Calculated properties

SevenNet-0 (machine-learned potential) predicts that Sb at the Cr position in L12 CrPt3 (sublattice concentration 1/8) has a substitution energy E_sub of 0.3 eV. DFT-HSE06 gives Al at the Co position in Sc2CoGa in P4/mmm (sublattice concentration 1/8) a substitution energy E_sub of 0.1 eV. BEEF-vdW gives Zr at the Hf position in HfGe2 in P3212 (sublattice concentration 1/9) (remark: doubtful: it includes the strain energy of another functional's geometry) a substitution energy E_sub of -0.3 eV. SCAN+rVV10 gives Sb substituting for Si in KEuSiS4 in P21/m (1 in 4) (remark: doubtful: it includes the strain energy of another functional's geometry) a substitution energy E_sub of 1.9 eV.